Computed values

Formula  Space group  System  Functional  Remark  Total magnetic moment per atom [μB/atom]
Mo₂VSe₂Te₄  P3m1  -  LDA  -  0.1
Mn2AlB2 MAB phase  Cmmm  -  r2SCAN  -  0.2
Ir₂Co₇Ni  P3m1  P = 20 GPa  PBEsol  -  1.1
Fe₃Pt₂PdNi₆  Pmm2  P = 7.5 GPa  PBEsol  -  1.1
WCoPt2  I4/mmm  spins alternating (001) planes  PBEsol  -  0.0
ScCr₂Ge₂  I4/mmm  -  r2SCAN  -  0.0
C₁₀H₂CuF₁₂O₄  P1̄  P = 2 GPa  optB86b-vdW  -  0.0
cubic perovskite potassium manganese chloride  -  under biaxial strain of -3% in the (111) plane, other dimensions fixed  PBEsol  -  0.0
Sc₂Ru₃Co  R3̄m  under uniaxial strain of +1% in the [0001] direction  LDA  -  0.0
PbFe₂ZrO₆  R32  -  PBEsol  -  0.6
Cd₂MnPN₄  Amm2  in the unit cell of Zn₂MnPN₄  WC  -  0.0
CeAu₂Ga₂  I4/mmm  -  LDA  doubtful  0.1
WCrNi6  Pmm2  -1% uniaxial strain along [010]  vdW-DF2  -  0.0
Zr2VS4Se2  P3m1  at 6 GPa  r²SCAN+rVV10  -  0.1
Co₂Ag₂Ru  I4mm  -  r2SCAN  doubtful: it relaxed to a cell whose proportions differ from the given one's by over 8%  1.1
C₁₄H₂₀CuF₁₂N₂O₂  P2/c  -  r²SCAN+D3(BJ)  -  0.0
B20 chromium monogermanide  -  (001) biaxial strain, ε = -3%  rSCAN  -  0.9
Rb₃CrTe₄  I4̄3m  (001) biaxial strain, ε = -1%  HSE12s  -  0.1
Gd₂B₃C₂  Cmmm  -  r2SCAN  -  2.1
CoFeBi₂O₈  Cmmm  (100) biaxial strain, ε = +1.5%  PBEsol  -  0.4
Co₂PdSiO₄  Fmm2  (001) biaxial strain, ε = +3%  r2SCAN  -  0.8
FeTeBr  R3m  -  MGGAC  not the ground state  1.2
NpPd₂Si₂  I4/mmm  -  r²SCAN-L  not the ground state  0.8
manganese niobate  P4₂/mnm  -  PBEsol+SOC  -  0.6
B2 NiMn  Pm3̄m  (001) biaxial strain, ε = +1%  PBEsol  -  2.1
UAuP₂  I4/mmm  -  OFR2  doubtful  0.3
MnFe₅GeGa  Amm2  -  HSE06  -  2.3
Mn3NbAg8  P3m1  at 10 GPa  PBEsol  -  0.9
Fe₄Ni₂CdGa  P4̄m2  -  PBEsol  -  1.2
Na₂ScCrSe₄  P2/m  FM configuration  PBEsol  -  0.4
TiNbMn₄  F4̄3m  -  TASK  doubtful  1.5
Mn2GeIn  P4/mmm  -  PBEsol  -  0.9